{"formula": "α-cristobalite SiO2(101) with 4.9 single silanols per nm²", "case": "reaction Y-O-H* + HfCl4 → Y-O-HfCl3* + HCl (next cycle's ligand exchange; following O-H* + YCp3 → O-Y(C5H5)2* + CpH and then O-Y(C5H5)2* + H2O → O-Y(C5H5)(OH)* + CpH and then O-Y(C5H5)(OH)* + H2O → O-Y(OH)2* + CpH; the grafted Y is bonded to three O and one OH of the surface), 1.63 nm² cell", "xc": "r2SCAN+rVV10", "remark": "not checked against measurements; a surface group had already gained or lost an atom, unlike in the equation; the starting fragment isn't quite the equation's", "adsorption energy before reaction, E(adsorbed) − E(separated) [eV]": -2.61, "reaction energy after desorption of the gaseous product, relative to the separated reactants [eV]": -0.65, "energy of the separated products relative to the separated reactants, at the best site found [eV]": -0.76, "reaction energy from separated reactants to adsorbed products, before desorption [eV]": -1.29, "energy cost of desorbing the gaseous product from the surface [eV]": 0.64}
{"formula": "hydrogen-terminated silicon (111) with one Si-H bond per top-layer atom", "case": "etch step (*Si)GeH2F + HCl(g) → *SiH + GeH2ClF(g) (HCl breaking the last Ge-Si back bond), in-plane cell area of 1.15 nm²", "xc": "HSE06-D3(BJ)//r2SCAN+rVV10", "remark": "not checked against measurements", "E_ads = E(surface + reactant) − E(surface) − E(reactant) [eV]": -0.33, "relative energy of the separated products (separated reactants = 0) [eV]": -0.12, "reaction energy from separated reactants to adsorbed products [eV]": -0.36, "energy required to desorb the volatile reaction product [eV]": 0.24}